First-principles data

With DD-PBE0 on HSE06 geometries, we obtain for a nearest-neighbor Mg_Al–Mg_Al pair in sapphire (alumina) (charge +1, spin 3/2, about C1 symmetry, nucleus: O with 3 Al at 1.86 to 2.19 Å and 1 Mg at 1.97 Å, 2.95 Å from the atom with the most spin) (remark: the ground state is unsure) an isotropic part of the ¹⁷O hyperfine tensor of -15.6 MHz, a uniaxial hyperfine constant b of the oxygen-17 nucleus (A∥ = a + 2b) of -38.7 MHz, a nuclear quadrupole coupling constant of ¹⁷O of -13.6 MHz and a Voronoi spin population of the atom of 0.741 electrons.
Calculations on In on Hf's site next to In on Hf's site in monoclinic HfO2 in P21/c (charge -1, spin 1/2, about C1 symmetry, nucleus: O with 2 Hf at 2.01 to 2.13 Å and 1 In at 2.11 Å, 2.78 Å from the atom with the most spin) with DD-PBE0 on HSE06 geometries (remark: this charge is never the stable one) yield an isotropic part of the ¹⁷O hyperfine tensor of -9.38 MHz, a uniaxial hyperfine constant b of the oxygen-17 nucleus (A∥ = a + 2b) of -7.97 MHz, a nuclear quadrupole coupling constant of ¹⁷O of -2.36 MHz and a Voronoi spin population of the atom of 0.044 electrons.